Computed values

| formula | space group | system | functional | remark | result |
|---|---|---|---|---|---|
| the reaction NH2* → NH* + H* on Si-terminated TaSi2(10-12) | - | - | RPBE//rev-vdW-DF2 | not checked against measurements; the surface itself rearranges | reaction energy (each species adsorbed separately) -0.08 eV |
| shorted metal-ferroelectric-metal structure of Pca2_1 Hf0.5Zr0.5O2(111) with Ti(0001) as top and bottom electrodes | - | 6 cation planes thick, ordered alloy, hcp Ti strained to fit the film, abrupt single-domain model, polarization counted from cubic fluorite, planes counted from the interface that the polarization points away from | r²SCAN+rVV10 | not checked against measurements; the electrode is strained by up to 7.9%; an electrode reconstructed | out-of-plane polar cation-anion offset in cation plane 1 0.19 Å; out-of-plane polar cation-anion offset in cation plane 2 0.18 Å; out-of-plane polar cation-anion offset in cation plane 3 0.18 Å; out-of-plane polar cation-anion offset in cation plane 4 0.18 Å; out-of-plane polar cation-anion offset in cation plane 5 0.18 Å; out-of-plane polar cation-anion offset in cation plane 6 -0.04 Å |
| monoclinic HfO2(001) between TaN(001) electrodes | - | Ta atom (bonded to 6 N at 2.02 to 2.44 Å and 2 Ta at 2.72 to 2.76 Å; 2.0 Å into the electrode from the electrode's outer plane) in a stack | PBEsol ΔSCF on r²SCAN geometries | atoms' shifts narrowly missed their lab check; one small model of the interface; the stack has a lower, rebuilt form | difference of the Ta 4f binding energy from that of gaseous TaF5 (the solid's counted from the Fermi level, and the gas's from the vacuum level) -11.69 eV; core-level Ta 4f binding-energy shift (relative to the mean line inside the electrode) -0.19 eV; initial-state part of the Ta 4f shift (relative to the mean line inside the electrode) -0.26 eV; final-state (screening) part of the Ta 4f shift (relative to the mean line inside the electrode) 0.07 eV |
| orthorhombic Ba1 Sn1 | Cmcm, #63 | r2SCAN structure, axes c < a < b | r²SCAN + spin-orbit coupling | - | product ρλ of resistivity and mean free path (constant mean free path, along a) 82.2 ×10⁻¹⁶ Ω m²; product ρλ of resistivity and mean free path (constant mean free path, along b) 245 ×10⁻¹⁶ Ω m²; product ρλ of resistivity and mean free path (constant mean free path, along c) 49.9 ×10⁻¹⁶ Ω m²; product ρλ of resistivity and mean free path (constant mean free path, from the conductivity's mean over directions) 82.7 ×10⁻¹⁶ Ω m² |
| orthorhombic scandium digermanide | Cmcm, #63 | - | GGA-PBEsol | - | lattice constant a 3.8584 Å; lattice constant b 14.6403 Å; lattice constant c 3.7769 Å |
| dissociation of adsorbed BO into adsorbed B and O on Ru(0001) | - | - | harmonic transition-state theory on rev-vdW-DF2 | this method missed its lab check on barriers | log10 of the forward rate constant in s⁻¹ (200 °C) -7.7; log10 of the forward rate constant in s⁻¹ (300 °C) -4.2; log10 of the forward rate constant in s⁻¹ (400 °C) -1.8; log10 of the backward rate constant in s⁻¹ (300 °C, per site at unit coverages) 0.0 |
| an O vacancy with added N near the interface of amorphous Al2O3 on amorphous InGa3Zn2O8 | - | 2.6 Å into the amorphous InGa3Zn2O8 from interface 1 | r²SCAN | one site in one model; includes a wider rearrangement of the stack; a lower structure may be missing; not checked against measurements | binding energy (positive if bound) relative to a free N atom (charge +2 before and after) 1.72 eV; binding energy (positive if bound) relative to a free N atom (Fermi level at the VBM of amorphous InGa3Zn2O8) 2.25 eV; binding energy (positive if bound) relative to a free N atom (Fermi level at mid-gap of amorphous InGa3Zn2O8) 3.10 eV; binding energy (positive if bound) relative to a free N atom (Fermi level at the CBM of amorphous InGa3Zn2O8) 4.56 eV |
| H-terminated Ge(100)-(2×1), one H per surface dimer atom | - | reaction Ge2H6 → GeH2(GeH3)* + H*, 1.28 nm² cell | optB88-vdW//r²SCAN+rVV10 | r2SCAN+rVV10 missed its lab check on barriers | activation barrier (from the adsorbed state) 1.65 eV; transition-state energy (relative to the separated reactants) 1.18 eV |
| w-GaN:B with B at 8.33% of cation sites | - | (0001) film at +2% biaxial strain, one quasi-random Ga44B4N48 cell, uniform polarization reversal through the layered hexagonal structure | LDA | - | spontaneous polarization (half the charge switched along c) 133.3 μC/cm² |
| Yb-doped layered hexagonal AlN (4.17% of cation sites, layers held flat) | - | stress-free, one quasi-random Al46Yb2N48 cell | r²SCAN+rVV10 | not checked against measurements | energy relative to the wurtzite phase 215.0 meV per formula unit |
| Si(100)-(2×1), with one H on each dimer atom | - | etch step (*Si)SiF3 + H2O(g) → *SiH + SiF3(OH)(g) (H2O breaking the last Si-Si back bond; once the site has reacted with 2 HF), 1.18 nm² cell | transition-state theory on ωB97M-V//r²SCAN+rVV10 with a CCSD(T) cluster correction | r2SCAN+rVV10 missed its lab check on barriers | log10 of the rate of crossing the barrier in s⁻¹ (from the gas at 1 Torr, per free site, 25 °C) -21.5; log10 of the rate of crossing the barrier in s⁻¹ (from the gas at 1 Torr, per free site, 250 °C) -11.3; log10 of the rate of crossing the barrier in s⁻¹ (from the gas at 1 Torr, per free site, 600 °C) -5.8; log10 of the rate constant of crossing the barrier in s⁻¹ (from the adsorbed state, 25 °C) -15.7; log10 of the rate constant of crossing the barrier in s⁻¹ (from the adsorbed state, 250 °C) -4.1 |
| gas-phase dissociative electron attachment e⁻ + GaMe2(nPr) → GaMe(nPr)⁻ + CH3 | - | - | PBE0-D3(BJ)//ωB97X-D3(BJ) | not checked against measurements | thermochemical threshold energy at 0 K 2.19 eV |